Formula & Symmetry & System & experiment & Theory & Electron affinity (EA) [eV] \\
\hline
alpha-quartz SiO2 & P3221 & (0001) surface, 16.3 Å film & SiO2 (amorphous): electron affinity 0.9 eV (298 K) & r2SCAN & 4.16 \\